First-principles data

When the CsICl6(11-20) surface in No. 166 (10.0 Å slab) is calculated with HSEsol, the ionization potential is 7.75 eV. When a (11-20) thin film of Sr2AsI (≈9-Å-thick layer with the outermost As substituted by P, indices in the ordered crystal's lattice basis) is calculated with BEEF-vdW, the ionization potential is 3.69 eV. When the PbClI(100) surface in No. 129 (9.5 Å slab) is calculated with r2SCAN+rVV10, the ionization potential is 6.69 eV. When an isolated sheet of Nb3SBr7 in No. 156 (2L) is calculated with LDA (remark: doubtful), the ionization potential is 6.12 eV. We ran r2SCAN+D3(BJ) on the RbAgO2(100) surface in No. 15 (13.1 Å slab) and found that its ionization potential is 5.04 eV. When the BeCu2Br4(100) surface in No. 121 (5.6 Å slab) is calculated with r²SCAN, the ionization potential is 5.75 eV. We ran TASK on an isolated sheet of Sb2SSeTe and found that its ionization potential is 5.06 eV. We ran PBEsol+U on the (010) surface of Sc2MnNiO6 in P21/c (8.0 Å film) (remark: not the ground state) and found that its ionization potential is 5.98 eV. When the (010) surface of Tl4InI5 in Immm (10.3 Å film) is calculated with HSE06, the ionization potential is 5.54 eV. When the (010) surface of Li2NbO3 in C2/m (13.2 Å film) is calculated with r2SCAN+D3(BJ)-ATM, the ionization potential is 3.93 eV. When ZnTe (phase not stated) is measured, the ionisation energy is 5.76 eV (photothreshold). We ran LDA on an isolated sheet of zinc telluride (ZnTe) in No. 166 (2L) and found that its ionization potential is 4.99 eV. We ran PBEsol+D3(BJ) on the (010) surface of Mg2GeSiO6 in P21/c (7.6 Å film) and found that its ionization potential is 6.23 eV.